DFT results

r²SCAN shifted to the HSE06 gap predicts that Y6NiSi2S14 [P3] has a RI at 589 nm (polarization ⊥ c) of 2.62 and a refractive index for 589 nm light polarised parallel to the c-axis of 2.61. r²SCAN shifted to the HSE06 gap predicts that YB3O6 (yttrium metaborate) [Ibam] has an index of refraction along a at a wavelength of 589 nm of 1.70, an index of refraction for b-polarized light (589 nm) of 1.72 and a refractive index for 589 nm light polarised parallel to the c-axis of 1.73. r²SCAN+rVV10 shifted to the HSE06 gap predicts that C9H9NO2 [P-1] has a real part of the refractive index at 589 nm with the electric field 35° off the a axis of 1.54, a refractive index at 589 nm at 33° to the c axis of 1.93 and a n (λ = 589 nm, E at 55° to b) of 2.09. r²SCAN+U shifted to the HSE06 gap predicts that BaMn(SO4)2 [P321] has a RI at 589 nm (polarization ⊥ c) of 1.63 and a refractive index for 589 nm light polarised parallel to the c-axis of 1.64. r²SCAN+rVV10 shifted to the HSE06 gap predicts that C7H7NO2S [P21/c] has a real part of the refractive index at 589 nm with the electric field 54° off the a axis of 1.70, a refractive index at 589 nm at 22° to the c axis of 2.21 and an index of refraction for b-polarized light (589 nm) of 2.84. r²SCAN shifted to the HSE06 gap gives RbIrS2 [R-3m] a RI at 589 nm (polarization ⊥ c) of 3.20 and a refractive index for 589 nm light polarised parallel to the c-axis of 2.52. r²SCAN+rVV10 shifted to the HSE06 gap gives Sr2NAt [R-3m] a RI at 589 nm (polarization ⊥ c) of 2.50 and a refractive index for 589 nm light polarised parallel to the c-axis of 2.56. r²SCAN shifted to the HSE06 gap + SOC gives W2MoTe4Se2 [P3m1] a RI at 589 nm (polarization ⊥ c) of 4.57 and a refractive index for 589 nm light polarised parallel to the c-axis of 3.59. r²SCAN+rVV10 shifted to the HSE06 gap predicts that Cs2PdSe2 [Immm] has an index of refraction along a at a wavelength of 589 nm of 3.16, an index of refraction for b-polarized light (589 nm) of 2.59 and a refractive index for 589 nm light polarised parallel to the c-axis of 2.17. r²SCAN shifted to the HSE06 gap gives K2B10O14(OH)4·H2O [P-1] an index of refraction along a at a wavelength of 589 nm of 1.50, a n (λ = 589 nm, E at 4° to b) of 1.52 and an index of refraction at 589 nm almost perpendicular to the ab-plane of 1.56. r²SCAN shifted to the HSE06 gap gives Sc3Am(BO3)4 [C2] a real part of the refractive index at 589 nm with the electric field 56° off the a axis of 1.75, an index of refraction for b-polarized light (589 nm) of 1.81 and a refractive index at 589 nm at 33° to the c axis of 1.81. r²SCAN+U shifted to the HSE06 gap gives ZnCoSnO4 [Imma] an index of refraction along a at a wavelength of 589 nm of 1.99, an index of refraction for b-polarized light (589 nm) of 2.04 and a refractive index for 589 nm light polarised parallel to the c-axis of 2.02.